Q: What does HSE06 give for a Si dangling bond (backed by two O and one Si) with added OH near the interface of SiO2 on Si(001) (model 2) (0.9 Å into the amorphous SiO2 from interface 1) (remark: one site in one model; the defect moves or rebonds away from this site; the site was built around H, so may be tight; a lower structure may be missing; not checked against measurements)?
A: The passivation reaction energy (exothermic negative), exchanging atoms with O₂ and H₂ gas molecules, Fermi level at mid-gap of silicon is -3.79 eV and the defect passivation energy with H₂O as the reactant and 1/2 H₂ as the byproduct (Fermi energy at the center of the silicon bandgap, negative if exothermic) is -1.18 eV.

Q: What does HSE06 give for a Si dangling bond (backed by three O) with added OH near the interface of SiO2 on Si0.75Ge0.25(001) strained to Si (3.6 Å into the amorphous SiO2 from interface 2) (remark: one site in one model; the site was built around H, so may be tight; a lower structure may be missing; not checked against measurements)?
A: The ΔE of passivation with O₂ and H₂ molecular references at EF = E_midgap(Si₀.₇₅Ge₀.₂₅), negative = exothermic is -5.47 eV and the passivation energy E_pass (H₂O in, 1/2 H₂ out, negative = exothermic) at midgap Fermi level of Si₀.₇₅Ge₀.₂₅ is -2.86 eV.

Q: What does HISS give for a Si dangling bond (backed by two C and one N) with added OH near the interface of nitrided SiO2 on 4H-SiC(11-20) (0.7 Å into the 4H-SiC from interface 2) (remark: one site in one model; the site was built around H, so may be tight; a lower structure may be missing; its depth differs with its charge; not checked against measurements)?
A: The passivation reaction energy (negative if exothermic) exchanging atoms with O2 molecules and H2 molecules (Fermi level at mid-gap of 4H-SiC) is -5.27 eV and the H₂O-based passivation reaction energy with 1/2 H₂ by-product (negative if exothermic), Fermi energy at mid-gap of 4H-SiC is -2.51 eV.

Task: estimate the r2SCAN result for an In dangling bond (backed by two As and one O) with added OH near the interface of Al2O3 on In-terminated InAs(001) (0.5 Å into the InAs from interface 2, the lower cation-terminated (001) face of InAs against Al2O3) (remark: one site in one model; a nearby site is lower; a lower state of another sort isn't counted; the site was built around H, so may be tight; a lower structure may be missing; the passivant also bonds to other atoms; not checked against measurements).
Answer: ΔE of passivation with O₂ and H₂ molecular references at EF = E_midgap(InAs), negative = exothermic -2.80 eV and passivation energy E_pass (H₂O in, 1/2 H₂ out, negative = exothermic) at midgap Fermi level of InAs -0.32 eV

Task: estimate the HSE06 result for a near-interface Ga dangling bond (3 × N back bonds) with OH added, Si₃N₄ on polar GaN faces (0.6 Å into the GaN from interface 1, the Ga face, (0001), of GaN against Si3N4) (remark: one site in one model; the site was built around H, so may be tight; a lower structure may be missing; its depth differs with its charge; not checked against measurements).
Answer: ΔE of passivation with O₂ and H₂ molecular references at EF = E_midgap(GaN), negative = exothermic -2.98 eV and passivation energy E_pass (H₂O in, 1/2 H₂ out, negative = exothermic) at midgap Fermi level of GaN -0.37 eV